Calculated properties

With r²SCAN+rVV10, we obtain for MgInI3 (Cmcm) a mean atomic volume of 35 A^3/atom.
Calculations on cubic Ti-Rh-Be compound TiRh2Be (Fm-3m) with r2SCAN meta-GGA yield a volumetric mass density of 8.58 g/cm³, an energy relative to competing phases of -80 meV per atom, an atomization energy per atom of 5.71 eV per atom and a density of states at the Fermi level of 0.08 per eV per atom.
Calculations on the (100) surface of CuMg7Sc16O32 (P-43m) with r2SCAN meta-GGA yield a valence band maximum below the vacuum level of 5.3 eV.
Calculations on orthorhombic potassium sodium indium phosphide (K2NaInP2) (Ibam) with r2SCAN meta-GGA yield a bulk elastic modulus of 26 GPa.
With r²SCAN+rVV10, we obtain for orthorhombic lanthanum zirconium oxide (La2ZrO5) (Pnma) a shear modulus μ of 63 GPa and a Young's modulus E of 165 GPa.
Calculations on monoclinic ZnCd2Te2Se (Cc) with r²SCAN+rVV10 (remark: no self-trapped carrier was found) yield a hole self-trapping energy of 0.00 eV.
Calculations on monoclinic AlSrSiN3 (Cc) with the study of doping limits (r²SCAN, against HSE06's band edges) yield a p-type pinning energy relative to the VBM of 0.79 eV, an n-type doping limit below the conduction band minimum of 1.52 eV and a lower of the n-type and p-type doping limits of 0.79 eV.
With GW (G0W0 from r²SCAN), we obtain for Zn15SnGe16O48 (R3) (start: r²SCAN) a calculated bandgap energy of 1.9 eV.